| Compound | Symmetry | Case | Functional | Remark | Result |
|---|---|---|---|---|---|
| excess Cu atom in non-crystalline Y2O3 | - | mean over cells' lowest sites | r2SCAN+rVV10 on r2SCAN geometries | not checked against measurements; a learned potential made the glass | (2+/1+) charge transition level above the VBM 1.28 eV |
| monoclinic hafnium dioxide | - | complex of H at an interstitial site and N at an interstitial site (H_i–N_i), net spin 1 μB at charge -1 and 0 μB at charge -2, in a metastable form at charge -2 | r2SCAN meta-GGA | one charge is never the lowest (negative U); the same atoms are lower as another defect; this method missed its lab check | (1-/2-) charge transition level above the VBM 2.16 eV; (1-/2-) charge transition level below the CBM 2.43 eV |
| 4H-SiC | P63mc | Cl on C's site next to a vacancy of C, on the hexagonal site of C and the hexagonal site of C, net spin 1 μB at charge +2 and 0 μB at charge +1, in a metastable form at charge +2 | DD-r2SCAN | - | (2+/1+) charge transition level above the VBM 1.43 eV; (2+/1+) charge transition level below the CBM 2.07 eV |
| beta-trisilicon tetranitride | #176 | complex of Si-site P and a N vacancy (P_Si–V_N), in its lowest form at each charge | r2SCAN meta-GGA | not checked against measurements | (2+/0) charge transition level above the VBM 1.14 eV; pressure dependence of the (+2/0) level above E_V, d(E_T − E_V)/dP -6 meV/GPa; pressure coefficient of the depth of the (+2/0) charge transition level below the conduction band edge 20 meV/GPa |